First-principles data

BaSrH3I in C2/m by r2SCAN meta-GGA (remark: without LO-TO splitting) → highest phonon wavenumber at q = 0 (without LO–TO splitting) 978 1/cm
Mn2CrSn in F-43m by PET-OMat-S (machine-learned potential) (remark: without LO-TO splitting) → highest phonon wavenumber at q = 0 (without LO–TO splitting) 253 1/cm
LaTi2Zn in P4mm, #99 by PET-OMat-S (machine-learned potential) (remark: without LO-TO splitting) → highest phonon wavenumber at q = 0 (without LO–TO splitting) 249 1/cm
MgSnCl6 in R-3, #148 by PET-MAD-S 1.6 (machine-learned potential) (remark: without LO-TO splitting) → highest phonon wavenumber at q = 0 (without LO–TO splitting) 311 1/cm
PdNi5 in Cmmm, #65 by DFT (PBEsol) (remark: without LO-TO splitting) → highest phonon wavenumber at q = 0 (without LO–TO splitting) 284 1/cm
CdYAsSe in R3m, #160 by DFT (PBEsol) (remark: without LO-TO splitting) → highest phonon wavenumber at q = 0 (without LO–TO splitting) 218 1/cm
Ir5Ni in P4/mmm, #123 by HSE06 hybrid DFT (remark: without LO-TO splitting) → highest phonon wavenumber at q = 0 (without LO–TO splitting) 270 1/cm
ordered NaAl0.5Ga0.5S2 in I-4, #82 by DFT (PBEsol) (remark: without LO-TO splitting) → highest phonon wavenumber at q = 0 (without LO–TO splitting) 449 1/cm
Mg2AuGaSe4 in I-42m, #121, at 6 GPa by r2SCAN meta-GGA (remark: without LO-TO splitting) → highest phonon wavenumber at q = 0 (without LO–TO splitting) 333 1/cm
Bi2CrAlO6 in R3, #146 by DFT (PBEsol) (remark: without LO-TO splitting) → highest phonon wavenumber at q = 0 (without LO–TO splitting) 696 1/cm
Cs2PbMnBr6 in P-3m1, #164 by PET-OMat-S (machine-learned potential) (remark: without LO-TO splitting) → highest phonon wavenumber at q = 0 (without LO–TO splitting) 166 1/cm
trigonal GeSb4Te7, uniaxial ε_[1-100] = +2.4%, ε⊥ = 0 by DFT-LDA (remark: without LO-TO splitting) → highest phonon wavenumber at q = 0 (without LO–TO splitting) 167 1/cm